Calculated properties

We ran r2SCAN+rVV10 on CsSnBi in Imm2 and found that its density ρ is 6.14 g/cm³, its energy relative to the most stable decomposition products is -11 meV per atom and its cohesive energy of the solid is 2.66 eV/atom.
When V₆PtSi in Pm-3, No. 200 is calculated with DFT (r2SCAN), the formation energy per atom is -0.5 eV/atom.